Calculated properties

* Rh3Pt [I4/mmm]: DFT-PBEsol (remark: doubtful: it relaxed to a cell whose proportions differ from the given one's by over 8%) density of electronic states g(E) within roughly 0.4 eV on either side of the Fermi level 1.478 states/eV per atom, modulus of rigidity (Hill average) 157.1 GPa, polycrystalline Young's modulus (Hill) 400.3 GPa, C11 455.3 GPa, C12 214.2 GPa, C13 215.7 GPa
* hexagonal FeZr6Sb2 [P-62m], zirconium-site titanium (13-fold site), 5.56% Ti substitution: r²SCAN+SOC density of electronic states g(E) within roughly 0.4 eV on either side of the Fermi level 0.921 states/eV per atom